First-principles data

HSE06 hybrid DFT gives As on In's site in InAlP2 (P-4m2) a minimum As–P interatomic distance in charge state +2 of 2.37 angstrom, an arsenic displacement from the lattice site in the +2 charge state of 0.01 angstrom, a minimum As–P interatomic distance in charge state +1 of 2.45 angstrom, an arsenic displacement from the lattice site in the +1 charge state of 0.00 angstrom, a minimum As–P interatomic distance in charge state 0 of 2.51 angstrom and an arsenic displacement from the lattice site in the 0 charge state of 0.02 angstrom.